Simulation summary

## reaction Rh(PF3)* → Rh* + PF3* on Rh(111) precovered with 3.0 PF3 per nm², surface cell area 1.01 nm²
harmonic transition-state theory on rev-vdW-DF2 results
remark: this method missed its lab check on clean surfaces' barriers; the layer rearranges into a higher form than its reference, and a lower one may exist; no saddle, and the path may rise further
log10(k_f/s⁻¹) at 200 °C: 8.1
log10(k_f/s⁻¹) at 300 °C: 8.8
log10(k_f/s⁻¹) at 400 °C: 9.3
log10 of the reverse reaction rate per site in s⁻¹ at unit coverages and 300 °C: 8.0

## dissociation of adsorbed SiH into adsorbed H and Si on Ru(0001) with 11.8 preadsorbed O atoms per nm², surface cell area 1.02 nm²
harmonic transition-state theory on rev-vdW-DF2 results
remark: this method missed its lab check on clean surfaces' barriers; the barrier may be too high, as the path starts above the reactants' lowest state
log10(k_f/s⁻¹) at 200 °C: 7.5
log10(k_f/s⁻¹) at 300 °C: 8.5
log10(k_f/s⁻¹) at 400 °C: 9.3
log10 of the reverse reaction rate per site in s⁻¹ at unit coverages and 300 °C: 11.6

## elementary step BHN(C(CH₃)(NCH₃))(CH₃)* → BH* + Me-amd* on the (111) surface of iridium, Me-amd: N,N'-dimethylacetamidinate
harmonic transition-state theory on rev-vdW-DF2 results
remark: this method missed its lab check on barriers
log10(k_f/s⁻¹) at 200 °C: 8.2
log10(k_f/s⁻¹) at 300 °C: 9.4
log10(k_f/s⁻¹) at 400 °C: 10.2
log10 of the reverse reaction rate per site in s⁻¹ at unit coverages and 300 °C: 8.5

## CH₃C(CH₂)(CH₃)N(a) → CH₃C(CH₂)CH₃(a) + N(a) on the Mo(110) facet
harmonic transition-state theory on RPBE//rev-vdW-DF2 results
log10(k_f/s⁻¹) at 200 °C: 6.7
log10(k_f/s⁻¹) at 300 °C: 7.8
log10(k_f/s⁻¹) at 400 °C: 8.7
log10 of the reverse reaction rate per site in s⁻¹ at unit coverages and 300 °C: 3.4

## CH₂C(a) → CHC(a) + H(a) on the Cu(111) facet
harmonic transition-state theory on r2SCAN+rVV10//rev-vdW-DF2 results
remark: the same calculation in rev-vdW-DF2 missed its lab check on barriers
log10(k_f/s⁻¹) at 200 °C: 3.4
log10(k_f/s⁻¹) at 300 °C: 5.0
log10(k_f/s⁻¹) at 400 °C: 6.2
log10 of the reverse reaction rate per site in s⁻¹ at unit coverages and 300 °C: 5.2